First-principles data

We ran r2SCAN on crystalline ZnSe (F-43m) containing 6.25 In_Zn impurities per hundred Zn sites (1.4×10²¹ cm⁻³) (neutral dopants in a periodic supercell, lattice constants fixed at the undoped r2SCAN values, -43m site symmetry) (remark: not checked against measurements) and found that its mean bond distance between the indium atom and its first neighbours is 2.708 Å, its deviation of the indium position from the ideal site is 0.00 Å, its total moment μ$_{tot}$ per dopant is 0.93 μ_B and its average nearest-neighbor distance of the replaced atom in the undoped crystal is 2.454 Å. We ran r2SCAN on In-doped Si$_{3}$Ge (P-4m2, 3.12% of Ge sites substituted, 3.8×10²⁰ cm⁻³) (chemically ordered alloy, ordered neutral dopants, lattice constants fixed at pristine r2SCAN values, dopant site symmetry -42m) (remark: not checked against measurements) and found that its mean bond distance between the indium atom and its first neighbours is 2.516 Å, its deviation of the indium position from the ideal site is 0.00 Å and its average nearest-neighbor distance of the replaced atom in the undoped crystal is 2.396 Å.